Within r2SCAN, AgAuPt [#12] is found to have a resistivity times mean free path along worst axis of 13.6 ×10⁻¹⁶ Ω m².